First-principles data

1. α-TiCl3, Cd atom occupying a Ti lattice site, doped with 25% cadmium: PBEsol (remark: doubtful) near-Fermi-level density of states (DOS, window half-width ≈ 0.4 eV) 0.495 states/eV per atom, spin polarization near the Fermi level 70.44 %
2. rhombohedral ZnNiSe2(11-20) surface (space group R-3m), 7.2-Å-thick slab: MACE-MPA-0 (machine-learned potential) surface formation energy 0.5 J m-2
3. monoclinic Sc3Y2N5(1 0 0) surface (space group C2/m), 19.1-Å-thick slab: LDA (remark: doubtful: it includes the strain energy of another functional's geometry) surface formation energy 3.2 J m-2
4. NiFe2, (10-10)-oriented slab, film thickness ~10 Å, {211}-oriented with respect to the parent cubic axes, Al in place of the outermost Fe: PBE total magnetic moment per atom 1.1 μ_B/atom
5. monoclinic PbAu2BaO4(0 1 0) surface (space group C2/m), 7.6-Å-thick slab: PW91 (remark: doubtful: it includes the strain energy of another functional's geometry) surface formation energy 0.4 J m-2
6. rhombohedral NiCoMoSi3(11-20) surface (space group R3m), 5.7-Å-thick slab: PBE work function Φ 4.4 eV
7. orthorhombic CaSO3 (space group Pnma): PBE hole conductivity effective mass (directional harmonic mean) 2.598 m0
8. rhombohedral GaScN2 (space group R-3m), neutral Ga vacancy, 28-atom host supercell: PBEsol (remark: doubtful) total magnetic moment per cell 0.440 μ_B, max. atomic spin moment m_s 0.047 μ_B